Relaxed structures from a DFT study of these cases:
- interstitial Ar in TaC (Fm-3m)
- a neutral C vacancy in TaC (Fm-3m)
- Ar trapped at a vacancy of C in TaC (Fm-3m)
- a neutral Ta vacancy in TaC (Fm-3m)
- Ar trapped at a vacancy of Ta in TaC (Fm-3m)
- Ar migration by the interstitial mechanism in TaC (Fm-3m); at rest Ar takes a site of C and pushes that atom out

They can include metastable forms, forms that only their symmetry keeps from distorting, and reference structures, such as a clean host or a free molecule. Many lattices were held, and may come from another functional. Learned potentials proposed many of the starting structures, and made any amorphous part.

A supercell (1 Ar, 64 C and 64 Ta atoms), relaxed in r2SCAN:
129
Lattice="0 8.9341 8.9341 8.9341 0 8.9341 8.9341 8.9341 0" pbc="T T T"
Ta 0.065 0.036 0.038
Ta 4.463 4.467 0.035
Ta 6.709 6.707 0.003
C 4.449 4.458 2.232
Ta 6.698 4.497 2.242
Ta 4.497 6.717 2.234
C 6.704 6.695 2.234
Ta 8.916 6.694 2.225
Ta 6.699 8.892 2.237
C 8.924 8.932 2.269
Ar 2.219 2.401 2.4
Ta 0.04 4.433 4.434
C 2.233 4.442 4.443
Ta 4.431 4.433 4.434
Ta 4.464 0.033 4.469
C 4.45 2.231 4.461
Ta 6.699 2.241 4.499
C 6.702 4.471 4.473
C 4.479 6.7 4.467
Ta 6.709 6.691 4.467
C 8.922 6.689 4.478
C 6.701 8.928 4.479
C 11.168 8.926 4.523
Ta 8.94 8.966 4.466
Ta 6.683 11.173 4.506
C 8.953 11.166 4.46
Ta 11.161 6.622 4.572
Ta 11.177 11.147 4.84
Ta 11.161 4.57 6.624
Ta 6.709 0.002 6.708
Ta 4.497 2.233 6.718
C 6.704 2.233 6.696
Ta 8.916 2.224 6.695
C 4.479 4.466 6.702
Ta 6.709 4.466 6.692
C 8.922 4.476 6.69
C 2.233 6.665 6.666
Ta 4.469 6.695 6.696
C 6.698 6.7 6.701
Ta 8.93 6.707 6.708
C 11.17 6.726 6.727
Ta 13.409 6.708 6.709
C 4.473 8.924 6.687
Ta 6.685 8.934 6.706
C 8.92 8.93 6.719
Ta 11.171 8.895 6.727
C 13.416 8.931 6.719
Ta 4.489 11.159 6.683
C 6.699 11.168 6.699
Ta 8.903 11.164 6.731
Ta 6.708 13.403 6.695
C 8.926 13.399 6.698
Ta 11.163 13.418 6.727
C 11.166 11.153 6.832
C 2.237 8.678 8.674
Ta 11.173 15.488 8.846
Ta 6.699 2.236 8.893
C 8.924 2.268 8.933
C 6.701 4.478 8.929
C 11.168 4.521 8.928
C 4.472 6.687 8.925
Ta 6.685 6.705 8.935
C 8.92 6.717 8.931
Ta 11.171 6.725 8.896
C 13.416 6.718 8.932
C 6.671 8.931 8.932
C 11.17 8.943 8.943
Ta 13.401 8.948 8.949
C 15.663 8.931 8.932
C 4.475 11.2 8.933
Ta 6.715 11.172 8.894
C 8.932 11.163 8.943
Ta 11.165 11.181 8.92
C 13.403 11.16 8.942
C 6.702 13.411 8.928
Ta 8.921 13.374 8.943
Ta 13.416 13.376 8.944
C 8.931 15.62 8.925
Ta 8.941 4.464 8.967
Ta 8.934 8.95 8.951
Ta 4.408 8.969 8.97
C 11.168 13.35 8.953
C 2.235 9.65 9.653
Ta 11.177 4.84 11.149
Ta 17.55 11.144 11.145
Ta 6.683 4.505 11.174
C 8.953 4.458 11.168
Ta 4.489 6.682 11.16
C 6.698 6.698 11.169
Ta 8.903 6.73 11.165
C 11.166 6.832 11.154
C 4.476 8.931 11.202
Ta 6.715 8.892 11.173
C 8.932 8.942 11.164
Ta 11.164 8.92 11.182
C 13.403 8.941 11.161
Ta 4.779 11.153 11.156
C 6.779 11.161 11.162
Ta 8.876 11.162 11.163
C 11.167 11.166 11.166
Ta 13.457 11.169 11.17
C 15.554 11.168 11.169
C 8.932 13.394 11.165
Ta 11.176 13.394 11.175
C 13.403 13.395 11.164
C 11.17 15.522 11.166
Ta 11.162 17.526 11.365
C 11.168 8.953 13.35
C 8.926 6.697 13.4
Ta 11.163 6.726 13.418
C 6.703 8.927 13.412
Ta 8.922 8.942 13.375
Ta 13.416 8.943 13.377
C 8.932 11.164 13.395
Ta 11.176 11.174 13.395
C 13.403 11.162 13.396
Ta 8.942 13.385 13.387
C 11.167 13.378 13.379
Ta 13.394 13.386 13.387
C 15.636 13.402 13.404
C 13.414 15.624 13.413
Ta 15.642 15.627 13.405
Ta 11.173 8.845 15.488
C 11.17 11.165 15.523
C 8.931 8.924 15.62
C 13.414 13.412 15.625
C 15.637 15.635 15.636
Ta 17.865 15.629 15.63
Ta 11.163 11.361 17.527

A supercell (1 Ar, 64 C and 64 Ta atoms), relaxed in r2SCAN:
129
Lattice="0 8.9341 8.9341 8.9341 0 8.9341 8.9341 8.9341 0" pbc="T T T"
Ta 4.442 4.472 0.03
C 4.435 4.43 2.223
Ta 6.662 4.46 2.238
Ta 4.496 6.733 2.238
C 6.69 6.688 2.233
Ta 6.716 8.907 2.241
C 8.949 8.935 2.24
Ta 8.888 6.677 2.252
Ar 2.067 2.493 2.494
C 4.435 2.222 4.431
Ta 0.041 4.442 4.443
Ta 4.415 4.422 4.423
Ta 6.662 2.237 4.461
C 2.227 4.457 4.458
C 6.691 4.465 4.466
Ta 2.229 6.74 4.514
C 4.473 6.697 4.468
Ta 6.697 6.682 4.458
C 8.921 6.69 4.478
Ta 11.18 6.655 4.534
C 6.696 8.925 4.467
C 11.157 8.917 4.511
Ta 8.95 8.97 4.473
Ta 13.376 8.963 4.473
C 8.948 11.17 4.461
Ta 11.196 11.126 4.853
Ta 4.496 2.237 6.734
C 6.69 2.232 6.689
Ta 8.888 2.251 6.678
Ta 2.229 4.513 6.741
C 4.473 4.467 6.698
Ta 6.697 4.457 6.683
C 8.921 4.477 6.691
Ta 11.18 4.533 6.656
Ta 0.003 6.692 6.693
C 2.244 6.705 6.705
Ta 4.473 6.683 6.684
C 6.706 6.696 6.697
Ta 8.928 6.689 6.69
C 11.166 6.716 6.717
Ta 13.409 6.705 6.706
Ta 2.229 8.892 6.661
C 4.482 8.925 6.683
Ta 6.718 8.942 6.681
C 8.932 8.928 6.71
Ta 11.162 8.903 6.726
C 13.413 8.925 6.715
Ta 4.504 11.179 6.699
C 6.712 11.172 6.685
Ta 8.91 11.18 6.727
C 8.929 13.408 6.703
C 11.168 11.175 6.849
C 4.566 11.254 8.821
Ta 6.716 2.24 8.908
C 8.949 2.239 8.936
C 6.696 4.466 8.926
C 11.157 4.51 8.918
C 4.482 6.682 8.926
Ta 6.718 6.68 8.943
C 8.932 6.709 8.929
Ta 11.162 6.725 8.904
C 13.413 6.713 8.926
C 2.252 8.934 8.934
Ta 4.591 8.884 8.886
C 6.751 8.915 8.916
Ta 8.934 8.934 8.935
Ta 13.425 8.948 8.949
C 15.618 8.931 8.932
Ta 17.805 8.916 8.917
Ta 6.736 11.182 8.887
C 8.936 11.175 8.946
Ta 11.15 11.182 8.923
C 13.398 11.171 8.94
C 6.705 13.409 8.927
Ta 8.947 13.417 8.948
Ta 6.708 15.63 8.94
C 8.934 15.635 8.94
Ta 11.163 15.594 8.893
Ta 8.95 4.472 8.972
C 11.179 8.954 8.955
C 11.17 13.403 8.953
Ta 13.39 13.4 8.95
C 2.95 9.826 9.827
Ta 4.679 11.031 11.032
Ta 11.196 4.852 11.127
C 6.721 11.14 11.141
Ta 17.531 11.133 11.134
C 8.948 4.46 11.171
Ta 4.504 6.697 11.18
C 6.712 6.684 11.173
Ta 8.91 6.726 11.181
C 11.168 6.848 11.176
Ta 6.736 8.886 11.183
C 8.937 8.945 11.176
Ta 11.15 8.922 11.183
C 13.398 8.939 11.173
Ta 8.883 11.171 11.172
C 11.153 11.182 11.183
Ta 13.437 11.159 11.16
C 15.523 11.159 11.16
C 8.914 13.394 11.166
Ta 11.172 13.413 11.173
C 13.397 13.394 11.166
Ta 15.614 13.419 11.18
C 11.164 15.545 11.176
C 4.566 8.82 11.255
Ta 11.105 17.567 11.315
C 8.929 6.702 13.409
C 6.705 8.925 13.41
Ta 8.947 8.947 13.418
Ta 13.39 8.949 13.401
C 11.17 8.952 13.404
C 8.914 11.165 13.395
Ta 11.172 11.172 13.414
C 13.397 11.165 13.395
Ta 15.614 11.179 13.42
Ta 8.944 13.383 13.384
C 11.163 13.39 13.391
Ta 13.386 13.377 13.379
C 15.637 13.402 13.403
C 13.414 15.62 13.418
Ta 15.64 15.621 13.404
C 11.164 11.175 15.546
Ta 6.708 8.939 15.631
C 8.934 8.939 15.636
C 13.414 13.417 15.621
Ta 15.64 13.403 15.621
C 15.638 15.637 15.638
Ta 11.105 11.314 17.568

A supercell (1 Ar, 64 C and 64 Ta atoms), relaxed in r2SCAN:
129
Lattice="0 8.9341 8.9341 8.9341 0 8.9341 8.9341 8.9341 0" pbc="T T T"
Ta 2.253 2.212 0.045
C 2.232 2.236 2.24
Ta 2.606 4.49 2.21
C 4.606 4.473 2.236
Ta 6.685 4.466 2.23
C 6.699 6.699 2.24
Ta 8.93 6.717 2.238
C 8.927 8.793 2.236
Ta 8.912 10.789 2.205
Ta 2.196 2.267 4.442
C 4.471 2.233 4.479
Ta 6.72 2.258 4.473
C 2.223 4.46 4.455
Ta 4.497 4.467 4.506
C 6.715 4.473 4.465
Ta 8.94 4.467 4.483
C 4.463 6.711 4.464
Ta 6.717 6.686 4.488
C 8.928 6.686 4.465
Ta 11.142 6.682 4.47
C 6.691 8.938 4.461
Ta 8.93 8.896 4.503
C 11.166 8.929 4.48
Ta 13.391 8.95 4.484
C 8.941 11.177 4.459
Ta 8.906 13.437 4.831
C 8.96 4.442 6.586
Ta 6.701 0.019 6.71
Ta 4.466 2.245 6.699
C 6.705 2.233 6.701
Ta 2.276 4.457 6.728
C 4.475 4.477 6.705
Ta 6.673 4.457 6.686
C 2.229 6.702 6.693
Ta 4.438 6.703 6.682
C 6.685 6.718 6.692
Ta 8.944 6.724 6.677
C 11.167 6.695 6.703
Ta 13.384 6.704 6.714
C 4.457 8.944 6.689
C 8.927 8.924 6.706
Ta 11.154 8.928 6.701
C 13.396 8.938 6.709
Ta 6.698 8.96 6.675
Ta 8.944 11.12 6.734
C 6.7 11.173 6.692
C 11.179 11.156 6.706
Ta 6.68 13.397 6.72
C 8.947 13.387 6.828
Ta 9.137 4.255 8.572
C 8.964 2.161 8.925
C 11.235 4.437 8.922
Ta 4.486 4.464 8.907
C 6.857 4.59 8.93
C 8.815 6.548 8.933
C 4.394 6.733 8.918
C 13.401 6.712 8.932
Ta 15.626 6.712 8.931
Ta 6.505 6.898 8.868
Ta 0.014 8.913 8.903
C 2.225 8.912 8.924
Ta 8.941 8.928 8.91
C 11.158 8.915 8.935
Ta 13.379 8.95 8.939
C 15.623 8.934 8.932
Ta 4.413 8.982 8.941
C 6.665 9.007 8.919
C 8.947 11.146 8.943
C 4.488 11.176 8.923
Ta 6.714 11.156 8.94
C 13.417 11.176 8.934
Ta 4.491 13.388 8.904
C 6.724 13.41 8.944
Ta 8.941 13.389 8.908
C 11.192 13.387 8.944
C 8.925 15.608 8.943
Ta 11.177 15.621 8.941
Ta 6.72 2.232 8.951
Ta 11.174 6.677 8.957
Ta 11.181 11.155 8.95
C 7.895 5.512 9.628
C 11.119 6.661 11.159
Ta 13.411 6.728 11.164
C 6.578 6.826 11.246
Ta 8.819 6.936 11.198
Ta 11.169 8.898 11.168
C 13.393 8.943 11.163
Ta 15.608 8.925 11.164
C 4.444 8.956 11.182
Ta 6.647 8.972 11.193
C 8.908 8.974 11.159
Ta 8.936 11.121 11.165
Ta 4.494 11.153 11.183
C 6.712 11.184 11.174
C 11.183 11.15 11.16
Ta 13.435 11.168 11.166
C 15.675 11.218 11.16
C 8.959 13.375 11.169
Ta 11.207 13.402 11.171
C 13.361 13.428 11.161
Ta 15.401 13.511 11.191
C 11.152 15.62 11.171
Ta 13.372 15.683 11.189
Ta 11.181 17.838 11.184
Ar 9.146 4.247 11.362
C 8.926 6.69 13.398
Ta 11.122 6.656 13.352
C 6.682 8.949 13.417
Ta 8.923 8.92 13.415
C 11.172 8.929 13.398
Ta 13.401 8.94 13.388
C 8.94 11.156 13.38
Ta 11.154 11.178 13.371
C 13.407 11.165 13.395
Ta 15.685 11.21 13.354
C 11.179 13.395 13.38
Ta 13.405 13.407 13.419
C 15.646 13.409 13.392
Ta 15.65 15.621 13.44
C 13.387 15.653 13.417
Ta 8.939 6.724 15.642
C 8.933 8.908 15.63
Ta 11.163 8.935 15.615
Ta 8.943 11.09 15.584
C 11.187 11.148 15.611
Ta 13.4 11.17 15.615
Ta 11.25 13.397 15.571
C 13.427 13.404 15.63
C 15.617 15.649 15.652

A supercell (1 Ar, 63 C and 64 Ta atoms), relaxed in r2SCAN:
128
Lattice="0 8.9341 8.9341 8.9341 0 8.9341 8.9341 8.9341 0" pbc="T T T"
Ta 0.022 0.024 0.025
Ta 4.433 4.435 0.03
Ar 2.233 2.239 2.236
C 4.452 4.454 2.235
Ta 6.702 4.502 2.232
Ta 4.5 6.705 2.232
C 6.698 6.7 2.234
Ta 8.897 6.697 2.236
Ta 6.695 8.899 2.236
C 8.945 8.947 2.234
Ta 4.433 0.029 4.436
Ta 0.027 4.435 4.436
Ta 4.44 4.442 4.443
Ta 8.963 8.966 4.439
C 4.452 2.234 4.455
Ta 6.702 2.232 4.503
C 2.231 4.454 4.455
C 6.704 4.474 4.475
Ta 2.229 6.705 4.503
C 4.472 6.706 4.475
Ta 6.703 6.705 4.469
C 8.927 6.698 4.473
Ta 11.162 6.679 4.505
C 6.696 8.929 4.473
C 11.165 8.949 4.452
Ta 6.677 11.164 4.505
C 8.946 11.168 4.453
Ta 11.173 11.175 4.798
Ta 4.5 2.231 6.705
C 6.698 2.233 6.701
Ta 8.897 2.235 6.697
Ta 2.229 4.502 6.705
C 4.472 4.474 6.707
Ta 6.703 4.468 6.706
C 8.927 4.472 6.699
Ta 11.162 4.504 6.68
C 2.231 6.7 6.701
Ta 4.466 6.705 6.706
C 6.698 6.7 6.701
Ta 8.927 6.696 6.697
C 11.165 6.7 6.701
Ta 13.404 6.705 6.706
Ta 2.233 8.899 6.697
C 4.47 8.929 6.699
Ta 6.694 8.929 6.697
C 8.926 8.928 6.705
Ta 11.169 8.897 6.722
C 13.404 8.928 6.704
Ta 15.627 8.932 6.696
Ta 4.502 11.164 6.68
C 6.699 11.167 6.701
Ta 8.895 11.171 6.723
Ta 6.703 13.406 6.706
C 8.926 13.406 6.704
C 11.163 11.165 6.795
Ta 6.695 2.235 8.9
C 8.945 2.233 8.948
C 6.696 4.472 8.93
Ta 2.233 6.697 8.9
C 4.47 6.698 8.93
Ta 6.694 6.696 8.93
C 8.926 6.704 8.929
Ta 11.169 6.722 8.898
C 13.404 6.703 8.929
Ta 15.627 6.695 8.933
C 2.231 8.947 8.947
C 6.702 8.928 8.929
Ta 8.943 8.945 8.946
C 11.167 8.937 8.938
Ta 13.39 8.947 8.947
C 15.627 8.926 8.927
Ta 6.72 11.171 8.898
C 8.935 11.169 8.938
Ta 11.16 11.163 8.901
C 13.397 11.168 8.937
C 6.701 13.406 8.929
Ta 8.944 13.392 8.947
C 11.165 13.399 8.938
Ta 13.386 13.388 8.944
C 8.924 15.629 8.927
Ta 8.964 4.438 8.967
C 11.165 4.452 8.95
Ta 4.436 8.966 8.967
C 4.45 11.167 8.95
Ta 6.677 4.504 11.165
C 8.947 4.452 11.168
Ta 11.173 4.798 11.176
Ta 4.502 6.68 11.165
C 6.699 6.7 11.168
Ta 8.895 6.722 11.172
C 11.163 6.796 11.166
C 4.45 8.949 11.168
Ta 6.72 8.897 11.172
C 8.935 8.937 11.17
Ta 11.161 8.9 11.164
C 13.397 8.937 11.168
Ta 4.795 11.175 11.176
C 6.793 11.165 11.166
Ta 8.898 11.163 11.164
C 11.166 11.168 11.168
Ta 13.433 11.172 11.173
C 15.539 11.17 11.171
Ta 17.537 11.159 11.16
C 8.935 13.399 11.168
Ta 11.17 13.435 11.173
C 13.396 13.399 11.167
C 11.168 15.542 11.171
Ta 11.158 17.539 11.16
Ta 6.703 6.705 13.407
C 8.926 6.703 13.407
C 6.701 8.928 13.407
Ta 8.944 8.947 13.393
C 11.165 8.937 13.399
Ta 13.386 8.943 13.389
C 8.934 11.168 13.399
Ta 11.17 11.172 13.436
C 13.396 11.166 13.399
Ta 8.941 13.389 13.389
C 11.164 13.398 13.399
Ta 13.388 13.39 13.391
C 15.629 13.407 13.408
C 13.405 15.631 13.408
C 11.168 11.17 15.542
C 8.924 8.926 15.63
C 13.405 13.407 15.632
C 15.632 15.634 15.635
Ta 17.864 15.629 15.63
Ta 11.158 11.159 17.54

A supercell (1 Ar, 64 C and 63 Ta atoms), relaxed in r2SCAN:
128
Lattice="0 8.9341 8.9341 8.9341 0 8.9341 8.9341 8.9341 0" pbc="T T T"
Ta 2.224 2.225 0.003
Ta 4.466 4.467 0
Ta 2.225 0.003 2.226
Ta 0.002 2.225 2.224
C 2.231 2.232 2.232
Ta 4.464 2.232 2.233
Ta 2.232 4.465 2.233
C 4.467 4.468 2.232
Ta 6.7 4.467 2.232
C 6.697 6.698 2.233
Ta 8.932 6.71 2.224
Ta 6.71 8.934 2.223
C 8.936 8.937 2.435
Ta 4.466 0 4.467
Ta 2.232 2.233 4.464
C 4.467 2.232 4.468
Ta 6.7 2.232 4.468
Ta -0.001 4.467 4.467
C 2.231 4.468 4.468
Ta 4.466 4.467 4.467
C 6.7 4.467 4.467
Ta 8.933 4.467 4.467
C 4.466 6.701 4.467
Ta 6.701 6.701 4.466
C 8.934 6.698 4.467
Ta 11.165 6.701 4.468
C 6.697 8.934 4.467
C 11.169 8.932 4.471
Ta 6.7 11.166 4.468
C 8.931 11.17 4.471
Ta 8.931 8.932 4.554
Ta 4.466 2.233 6.701
C 6.697 2.233 6.698
Ta 8.932 2.222 6.712
C 4.466 4.467 6.701
Ta 6.7 4.467 6.702
C 8.933 4.467 6.698
Ta 11.165 4.467 6.701
C 2.232 6.698 6.698
Ta 4.466 6.701 6.702
C 6.696 6.696 6.696
Ta 8.933 6.702 6.701
C 11.172 6.696 6.696
Ta 13.401 6.701 6.702
Ta 2.222 8.934 6.711
C 4.466 8.934 6.698
Ta 6.701 8.934 6.702
C 8.932 8.933 6.732
Ta 11.162 8.934 6.705
C 13.396 8.935 6.697
Ta 4.466 11.167 6.7
C 6.695 11.173 6.696
Ta 8.932 11.163 6.705
C 11.171 11.172 6.695
Ta 6.701 13.402 6.702
C 8.934 13.397 6.697
Ta 11.166 13.401 6.701
Ta 6.711 2.222 8.933
C 8.936 2.435 8.937
Ta 4.466 4.467 8.934
C 6.697 4.467 8.934
C 11.169 4.471 8.932
Ta 8.931 4.554 8.932
Ta 2.223 6.71 8.933
C 4.466 6.698 8.934
Ta 6.701 6.702 8.934
C 8.932 6.732 8.933
Ta 11.163 6.705 8.933
C 13.396 6.698 8.935
Ta 15.642 6.709 8.931
Ar 0.002 8.932 8.935
C 2.434 8.936 8.937
Ta 4.553 8.932 8.932
C 6.732 8.933 8.933
Ta 8.933 8.934 8.934
C 11.135 8.935 8.935
Ta 13.313 8.936 8.936
C 15.433 8.931 8.931
C 8.934 11.135 8.935
C 4.47 11.17 8.932
Ta 6.704 11.163 8.933
Ta 11.164 11.165 8.935
C 13.4 11.169 8.933
Ta 8.935 13.314 8.936
C 6.697 13.397 8.935
C 11.169 13.4 8.933
C 8.931 15.432 8.931
C 8.934 8.935 11.135
Ta 6.7 4.467 11.166
C 8.931 4.471 11.17
Ta 4.467 6.701 11.166
C 6.695 6.696 11.173
Ta 8.932 6.705 11.164
C 11.171 6.695 11.172
Ta 13.4 6.702 11.166
C 4.47 8.932 11.17
Ta 6.704 8.934 11.163
Ta 11.165 8.934 11.165
C 13.4 8.933 11.169
C 6.694 11.172 11.172
Ta 8.934 11.166 11.165
C 11.17 11.171 11.171
Ta 13.399 11.166 11.167
C 15.634 11.17 11.17
C 8.932 13.4 11.169
Ta 11.166 13.4 11.167
C 13.4 13.401 11.167
C 11.168 15.635 11.169
Ta 8.935 8.936 13.314
Ta 6.701 6.702 13.402
C 8.934 6.698 13.397
Ta 11.165 6.701 13.402
C 6.697 8.935 13.397
C 11.169 8.933 13.4
Ta 13.4 8.934 13.401
C 8.932 11.169 13.401
Ta 11.166 11.167 13.4
C 13.4 11.167 13.401
C 11.166 13.401 13.401
Ta 13.4 13.401 13.401
C 15.635 13.4 13.4
C 13.399 15.636 13.4
C 8.931 8.931 15.433
C 11.169 11.169 15.635
C 13.399 13.4 15.636
C 15.634 15.635 15.635
Ta 17.864 15.643 15.643
Ta 15.643 17.865 15.643
